Calculated properties

Calculations on OH⁻ attack on SiH(SiH3)2–Br (molecular model of silicon after a halogen etch) in water with rupture of the Si–Br bond (microsolvated by 3 additional H2O, c(etchant) = 1 mol/L, direct path without an adduct) with r2SCAN-D4/SMD//B3LYP-D4 (remark: this method missed its lab check; no saddle was found, so a constrained structure stands in for it) yield a Gibbs free energy of the transition state (Si–O formation, Si–Br cleavage and H transfer) relative to the separated reactants at 25 °C of 35.3 kJ/mol.